Calculated properties

formula & space group & theory & remark & energy of formation [eV per atom] & measured \\
\hline
rhombohedral Sb2Se3 & - & PBE+D3(BJ) & - & -0.27 & Sb2Se3 (orthorhombic, Pnma): formation enthalpy -127.6 kJ/mol (298 K) \\
Ni2PI & P-6m2 & DFT-PBE & - & -0.04 & - \\
ferroelectric LiTaO3 & R3c & RPBE & doubtful: it includes the strain energy of another functional's geometry & -2.53 & formation enthalpy -1419.2 kJ/mol (hexagonal, 298 K) \\
Mo2CoNiSi2 & R-3m & DFT (LDA) & - & 0.02 & - \\
HgIn2As2Br2 & C2 & MACE-MPA-0 (machine-learned potential) & doubtful: it relaxed to a cell whose proportions differ from the given one's by over 8% & -0.35 & - \\
Ga6PAs2Sb3 & Pm & PET-MAD-S 1.6 (machine-learned potential) & - & -0.31 & - \\
MoAg & Cmmm & DFT-PBEsol & - & 0.47 & - \\
ordered Hf0.5Zr0.5Sn0.5Si0.5Se4 & Pmmm & DFT-PBEsol & - & -0.64 & - \\
PbCdSe2 & Cm & PET-OMAD-S (machine-learned potential) & doubtful: it includes the strain energy of another functional's geometry & -0.37 & - \\
Ca2ZnO3 & Immm & DFT-PBEsol & doubtful: it includes the strain energy of another functional's geometry & -2.59 & - \\
HfZrTiS6 & P3m1 & PET-OMat-S (machine-learned potential) & doubtful: it includes the strain energy of another functional's geometry & -1.44 & - \\
ordered Ga0.8Al0.2As0.4Sb0.6 & R3m & DFT-PBEsol & - & -0.16 & - \\